compound & symmetry & system & theory & remark & result \\
\hline
tetragonal ZnHfN₂ & I4₁/amd & - & LDA & - & lowest optical phonon at the zone centre (negative if imaginary) -78.54 cm⁻¹ \\
monoclinic PS & C2/c & P = 2 GPa & HSE06+D3 & - & lowest optical phonon at the zone centre (negative if imaginary) 12.18 cm⁻¹ \\
Ba4PI4Br & C2/m & -1.6% biaxial strain in the (100) plane & PBEsol & - & lowest optical phonon at the zone centre (negative if imaginary) 15.35 cm⁻¹; mean electronic relative permittivity 4.410; long-wavelength refractive index (mean over directions) 2.100 \\
tetragonal Mn₂AlSi & P4/mmm & - & HSE06 & doubtful: the cells may be in different spin or electronic states, so their differences needn't come from the stated change & lowest optical phonon at the zone centre (negative if imaginary) 215.2 cm⁻¹ \\